Relaxed structures from a DFT study of these cases, among others:
- an antiparallel bilayer of CdI2-type ZnBr2 on ZrSe2 in AbC AcB stacking; sites lettered from the bottom, anions in capitals, strained to a common lattice
- an antiparallel bilayer of CdI2-type ZnBr2 on ZrSe2 in AbC BaC stacking; sites lettered from the bottom, anions in capitals, strained to a common lattice
- an antiparallel bilayer of CdI2-type ZnBr2 on ZrSe2 midway between AbC AcB and AbC BaC stacking; sites lettered from the bottom, anions in capitals, strained to a common lattice
- an antiparallel bilayer of CdI2-type ZnBr2 on ZrSe2 in AbC CbA stacking; sites lettered from the bottom, anions in capitals, strained to a common lattice
- an antiparallel bilayer of CdI2-type ZnBr2 on ZrSe2 sliding from AbC AcB to AbC BaC stacking; sites lettered from the bottom, anions in capitals, strained to a common lattice
- an antiparallel bilayer of CdI2-type ZnBr2 on ZrSe2 with its upper layer shifted 1/6 of the cell's long diagonal from AbC CbA stacking; sites lettered from the bottom, anions in capitals, strained to a common lattice
- an antiparallel bilayer of CdI2-type ZnBr2 on ZrSe2 with its upper layer shifted 5/12 of the cell's long diagonal from AbC CbA stacking; sites lettered from the bottom, anions in capitals, strained to a common lattice
- an antiparallel bilayer of CdI2-type ZnBr2 on ZrSe2 with its upper layer shifted 7/12 of the cell's long diagonal from AbC CbA stacking; sites lettered from the bottom, anions in capitals, strained to a common lattice

They can include metastable forms, forms that only their symmetry keeps from distorting, and reference structures, such as a clean host or a free molecule. Many lattices were held, and may come from another functional.

A free-standing sheet (2 Br, 2 Se, 1 Zn and 1 Zr atoms), relaxed in r2SCAN+rVV10:
6
Lattice="3.2595 -1.8819 0 3.2595 1.8819 0 0 0 24" pbc="T T F"
Se 0 0 7.055
Zr 2.173 0 8.636
Se 4.346 0 10.216
Br 4.346 0 14.013
Zn 2.173 0 15.479
Br 0 0 16.945

A free-standing sheet (2 Br, 2 Se, 1 Zn and 1 Zr atoms), relaxed in r2SCAN+rVV10 with the layers' lateral shift held:
6
Lattice="3.2595 -1.8819 0 3.2595 1.8819 0 0 0 24" pbc="T T F"
Se 0 0 7.183
Zr 2.177 0 8.763
Se 4.342 0 10.343
Br 5.455 0 13.885
Zn 3.245 0 15.352
Br 1.079 0 16.818

A free-standing sheet (2 Br, 2 Se, 1 Zn and 1 Zr atoms), relaxed in r2SCAN+rVV10:
6
Lattice="3.2595 -1.8819 0 3.2595 1.8819 0 0 0 24" pbc="T T F"
Se 0 0 7.356
Zr 2.173 0 8.937
Se 4.346 0 10.517
Br 0 0 13.714
Zn 4.346 0 15.178
Br 2.173 0 16.644

A free-standing sheet (2 Br, 2 Se, 1 Zn and 1 Zr atoms), relaxed in r2SCAN+rVV10 with the layers' lateral shift held:
6
Lattice="3.2595 -1.8819 0 3.2595 1.8819 0 0 0 24" pbc="T T F"
Se 6.518 0 7.322
Zr 2.172 0 8.903
Se 4.348 0 10.483
Br 0.537 0 13.747
Zn 4.891 0 15.212
Br 2.721 0 16.678

A free-standing sheet (2 Br, 2 Se, 1 Zn and 1 Zr atoms), relaxed in r2SCAN+rVV10 with the layers' lateral shift held:
6
Lattice="3.2595 -1.8819 0 3.2595 1.8819 0 0 0 24" pbc="T T F"
Se 0 0 7.292
Zr 2.173 0 8.873
Se 4.346 0 10.453
Br 1.087 0 13.777
Zn 5.432 0 15.242
Br 3.259 0 16.708

A free-standing sheet (2 Br, 2 Se, 1 Zn and 1 Zr atoms), relaxed in r2SCAN+rVV10 with the layers' lateral shift held:
6
Lattice="3.2595 -1.8819 0 3.2595 1.8819 0 0 0 24" pbc="T T F"
Se 0 0 7.3
Zr 2.175 0 8.88
Se 4.345 0 10.461
Br 1.641 0 13.769
Zn 5.97 0 15.234
Br 3.798 0 16.7

A free-standing sheet (2 Br, 2 Se, 1 Zn and 1 Zr atoms), relaxed in r2SCAN+rVV10:
6
Lattice="3.2595 -1.8819 0 3.2595 1.8819 0 0 0 24" pbc="T T F"
Se 0 0 7.322
Zr 2.173 0 8.903
Se 4.346 0 10.484
Br 2.173 0 13.746
Zn 0 0 15.212
Br 4.346 0 16.677

A free-standing sheet (2 Br, 2 Se, 1 Zn and 1 Zr atoms), relaxed in r2SCAN+rVV10 with the layers' lateral shift held:
6
Lattice="3.2595 -1.8819 0 3.2595 1.8819 0 0 0 24" pbc="T T F"
Se 0 0 7.176
Zr 2.169 0 8.756
Se 4.35 0 10.336
Br 3.238 0 13.892
Zn 1.099 0 15.359
Br 5.441 0 16.825

A free-standing sheet (2 Br, 2 Se, 1 Zn and 1 Zr atoms), relaxed in rev-vdW-DF2:
6
Lattice="3.2551 -1.8793 0 3.2551 1.8793 0 0 0 24" pbc="T T F"
Se 0 0 7.057
Zr 2.17 0 8.652
Se 4.34 0 10.247
Br 4.34 0 13.965
Zn 2.17 0 15.455
Br 0 0 16.943

A free-standing sheet (2 Br, 2 Se, 1 Zn and 1 Zr atoms), relaxed in rev-vdW-DF2 with the layers' lateral shift held:
6
Lattice="3.2551 -1.8793 0 3.2551 1.8793 0 0 0 24" pbc="T T F"
Se 0 0 7.179
Zr 2.174 0 8.774
Se 4.336 0 10.368
Br 5.446 0 13.843
Zn 3.248 0 15.333
Br 1.071 0 16.822

A free-standing sheet (2 Br, 2 Se, 1 Zn and 1 Zr atoms), relaxed in rev-vdW-DF2:
6
Lattice="3.2551 -1.8793 0 3.2551 1.8793 0 0 0 24" pbc="T T F"
Se 0 0 7.35
Zr 2.17 0 8.946
Se 4.34 0 10.541
Br 0 0 13.673
Zn 4.34 0 15.161
Br 2.17 0 16.648

A free-standing sheet (2 Br, 2 Se, 1 Zn and 1 Zr atoms), relaxed in rev-vdW-DF2 with the layers' lateral shift held:
6
Lattice="3.2551 -1.8793 0 3.2551 1.8793 0 0 0 24" pbc="T T F"
Se 6.509 0 7.314
Zr 2.169 0 8.91
Se 4.342 0 10.504
Br 0.536 0 13.708
Zn 4.885 0 15.198
Br 2.717 0 16.685

A free-standing sheet (2 Br, 2 Se, 1 Zn and 1 Zr atoms), relaxed in rev-vdW-DF2 with the layers' lateral shift held:
6
Lattice="3.2551 -1.8793 0 3.2551 1.8793 0 0 0 24" pbc="T T F"
Se 0 0 7.285
Zr 2.17 0 8.88
Se 4.34 0 10.475
Br 1.087 0 13.738
Zn 5.425 0 15.227
Br 3.254 0 16.715

A free-standing sheet (2 Br, 2 Se, 1 Zn and 1 Zr atoms), relaxed in rev-vdW-DF2 with the layers' lateral shift held:
6
Lattice="3.2551 -1.8793 0 3.2551 1.8793 0 0 0 24" pbc="T T F"
Se 0 0 7.295
Zr 2.172 0 8.89
Se 4.339 0 10.485
Br 1.637 0 13.728
Zn 5.965 0 15.217
Br 3.791 0 16.705

A free-standing sheet (2 Br, 2 Se, 1 Zn and 1 Zr atoms), relaxed in rev-vdW-DF2:
6
Lattice="3.2551 -1.8793 0 3.2551 1.8793 0 0 0 24" pbc="T T F"
Se 0 0 7.311
Zr 2.17 0 8.906
Se 4.34 0 10.502
Br 2.17 0 13.711
Zn 0 0 15.201
Br 4.34 0 16.689

A free-standing sheet (2 Br, 2 Se, 1 Zn and 1 Zr atoms), relaxed in rev-vdW-DF2 with the layers' lateral shift held:
6
Lattice="3.2551 -1.8793 0 3.2551 1.8793 0 0 0 24" pbc="T T F"
Se 0 0 7.174
Zr 2.166 0 8.769
Se 4.344 0 10.364
Br 3.233 0 13.848
Zn 1.092 0 15.338
Br 5.441 0 16.826

A free-standing sheet (2 Br, 2 Se, 1 Zn and 1 Zr atoms), relaxed in optB86b-vdW:
6
Lattice="3.2488 -1.8757 0 3.2488 1.8757 0 0 0 24" pbc="T T F"
Se 0 0 7.057
Zr 2.166 0 8.655
Se 4.332 0 10.252
Br 4.332 0 13.965
Zn 2.166 0 15.455
Br 0 0 16.944

A free-standing sheet (2 Br, 2 Se, 1 Zn and 1 Zr atoms), relaxed in optB86b-vdW with the layers' lateral shift held:
6
Lattice="3.2488 -1.8757 0 3.2488 1.8757 0 0 0 24" pbc="T T F"
Se 0.001 0 7.177
Zr 2.17 0 8.775
Se 4.327 0 10.372
Br 5.436 0 13.845
Zn 3.242 0 15.336
Br 1.068 0 16.824

A free-standing sheet (2 Br, 2 Se, 1 Zn and 1 Zr atoms), relaxed in optB86b-vdW:
6
Lattice="3.2488 -1.8757 0 3.2488 1.8757 0 0 0 24" pbc="T T F"
Se 0 0 7.343
Zr 2.166 0 8.942
Se 4.332 0 10.54
Br 0 0 13.68
Zn 4.332 0 15.168
Br 2.166 0 16.656

A free-standing sheet (2 Br, 2 Se, 1 Zn and 1 Zr atoms), relaxed in optB86b-vdW with the layers' lateral shift held:
6
Lattice="3.2488 -1.8757 0 3.2488 1.8757 0 0 0 24" pbc="T T F"
Se -0.001 0 7.311
Zr 2.165 0 8.909
Se 4.333 0 10.507
Br 0.535 0 13.712
Zn 4.875 0 15.201
Br 2.712 0 16.689

A free-standing sheet (2 Br, 2 Se, 1 Zn and 1 Zr atoms), relaxed in optB86b-vdW with the layers' lateral shift held:
6
Lattice="3.2488 -1.8757 0 3.2488 1.8757 0 0 0 24" pbc="T T F"
Se 0 0 7.277
Zr 2.166 0 8.876
Se 4.332 0 10.474
Br 1.084 0 13.745
Zn 5.414 0 15.234
Br 3.248 0 16.722

A free-standing sheet (2 Br, 2 Se, 1 Zn and 1 Zr atoms), relaxed in optB86b-vdW with the layers' lateral shift held:
6
Lattice="3.2488 -1.8757 0 3.2488 1.8757 0 0 0 24" pbc="T T F"
Se 0 0 7.291
Zr 2.167 0 8.888
Se 4.33 0 10.487
Br 1.633 0 13.732
Zn 5.953 0 15.221
Br 3.784 0 16.709

A free-standing sheet (2 Br, 2 Se, 1 Zn and 1 Zr atoms), relaxed in optB86b-vdW:
6
Lattice="3.2488 -1.8757 0 3.2488 1.8757 0 0 0 24" pbc="T T F"
Se 0 0 7.308
Zr 2.166 0 8.905
Se 4.332 0 10.505
Br 2.166 0 13.715
Zn 0 0 15.204
Br 4.332 0 16.692

A free-standing sheet (2 Br, 2 Se, 1 Zn and 1 Zr atoms), relaxed in optB86b-vdW with the layers' lateral shift held:
6
Lattice="3.2488 -1.8757 0 3.2488 1.8757 0 0 0 24" pbc="T T F"
Se -0.001 0 7.171
Zr 2.162 0 8.769
Se 4.336 0 10.366
Br 3.227 0 13.852
Zn 1.089 0 15.342
Br 5.43 0 16.83

A free-standing sheet (2 Br, 2 Se, 1 Zn and 1 Zr atoms), relaxed in LDA:
6
Lattice="3.1917 -1.8427 0 3.1917 1.8427 0 0 0 24" pbc="T T F"
Se 0 0 7.149
Zr 2.128 0 8.734
Se 4.256 0 10.32
Br 4.256 0 13.948
Zn 2.128 0 15.401
Br 0 0 16.852

A free-standing sheet (2 Br, 2 Se, 1 Zn and 1 Zr atoms), relaxed in LDA with the layers' lateral shift held:
6
Lattice="3.1917 -1.8427 0 3.1917 1.8427 0 0 0 24" pbc="T T F"
Se 0 0 7.274
Zr 2.13 0 8.859
Se 4.253 0 10.445
Br 5.334 0 13.823
Zn 3.187 0 15.276
Br 1.054 0 16.727

A free-standing sheet (2 Br, 2 Se, 1 Zn and 1 Zr atoms), relaxed in LDA:
6
Lattice="3.1917 -1.8427 0 3.1917 1.8427 0 0 0 24" pbc="T T F"
Se 0 0 7.464
Zr 2.128 0 9.05
Se 4.256 0 10.637
Br 0 0 13.633
Zn 4.256 0 15.086
Br 2.128 0 16.536

A free-standing sheet (2 Br, 2 Se, 1 Zn and 1 Zr atoms), relaxed in LDA with the layers' lateral shift held:
6
Lattice="3.1917 -1.8427 0 3.1917 1.8427 0 0 0 24" pbc="T T F"
Se 6.383 0 7.427
Zr 2.127 0 9.013
Se 4.257 0 10.6
Br 0.527 0 13.67
Zn 4.789 0 15.123
Br 2.663 0 16.573

A free-standing sheet (2 Br, 2 Se, 1 Zn and 1 Zr atoms), relaxed in LDA with the layers' lateral shift held:
6
Lattice="3.1917 -1.8427 0 3.1917 1.8427 0 0 0 24" pbc="T T F"
Se 0 0 7.387
Zr 2.128 0 8.972
Se 4.256 0 10.56
Br 1.065 0 13.71
Zn 5.319 0 15.163
Br 3.191 0 16.613

A free-standing sheet (2 Br, 2 Se, 1 Zn and 1 Zr atoms), relaxed in LDA with the layers' lateral shift held:
6
Lattice="3.1917 -1.8427 0 3.1917 1.8427 0 0 0 24" pbc="T T F"
Se 0 0 7.395
Zr 2.129 0 8.98
Se 4.255 0 10.568
Br 1.602 0 13.702
Zn 5.85 0 15.155
Br 3.719 0 16.605

A free-standing sheet (2 Br, 2 Se, 1 Zn and 1 Zr atoms), relaxed in LDA:
6
Lattice="3.1917 -1.8427 0 3.1917 1.8427 0 0 0 24" pbc="T T F"
Se 0 0 7.413
Zr 2.128 0 8.997
Se 4.256 0 10.586
Br 2.128 0 13.684
Zn 0 0 15.137
Br 4.256 0 16.587

A free-standing sheet (2 Br, 2 Se, 1 Zn and 1 Zr atoms), relaxed in LDA with the layers' lateral shift held:
6
Lattice="3.1917 -1.8427 0 3.1917 1.8427 0 0 0 24" pbc="T T F"
Se 0 0 7.265
Zr 2.125 0 8.851
Se 4.258 0 10.437
Br 3.177 0 13.831
Zn 1.068 0 15.285
Br 5.33 0 16.735

A free-standing sheet (2 Br, 2 Se, 1 Zn and 1 Zr atoms), relaxed in r2SCAN+rVV10 with the layers' lateral shift held:
6
Lattice="3.2595 -1.8819 0 3.2595 1.8819 0 0 0 24" pbc="T T F"
Se 3.259 1.88 7.239
Zr 2.173 -0.002 8.82
Se 4.346 0.004 10.4
Br 1.088 0.458 13.829
Zn 5.432 0.474 15.295
Br 3.259 0.48 16.761
